* NiMnFeS4 (Imma), element: S: r2SCAN, initial state alone mean initial-state E_B(S 2p3/2) 161.18 eV, largest initial-state S 2p3/2 core-level shift between any two sites 0.12 eV